First-principles data

DFT-r2SCAN run on amorphous Ge5Se58Te37 finished: static dielectric constant = 15.961
DFT-r2SCAN run on non-crystalline Se0.84Sb0.16 finished: static dielectric constant = 12.003
DFT-r2SCAN run on amorphous Sb16Te44Se40 finished: static dielectric constant = 29.525
DFT-r2SCAN run on non-crystalline Te0.89In0.11 finished: static dielectric constant = 33.406